{"compound": "bare non-crystalline Al2O3", "system": "C atom (bonded to 3 H and C; one of 2 alike) of intact adsorbed acetylacetone (enol), coverage = 0.90/nm2", "method": "r2SCAN on r2SCAN+rVV10 geometries", "remark": "one small patch, and a learned potential made the glass; at best metastable, as a reacted form is lower", "Bader effective charge of carbon in the ground state [e]": 0.05, "Bader charge on core-ionised C, counting the hole's positive charge [e]": -1.09, "ΔN_Bader of the adsorbate (core-hole state minus ground state, overestimates charge transfer)": 0.10, "range of initial-state C 1s core-level shifts among like atoms (max − min) [eV]": 0.06}
{"compound": "clean monoclinic HfO2(-111) slab", "system": "C atom (bonded to 3 H and Si; one of 3 alike) of intact adsorbed SiMe3(OMe), coverage = 0.76/nm2", "method": "r2SCAN on r2SCAN+rVV10 geometries", "Bader effective charge of carbon in the ground state [e]": -0.70, "Bader charge on core-ionised C, counting the hole's positive charge [e]": -1.39, "ΔN_Bader of the adsorbate (core-hole state minus ground state, overestimates charge transfer)": 0.08, "range of initial-state C 1s core-level shifts among like atoms (max − min) [eV]": 0.59}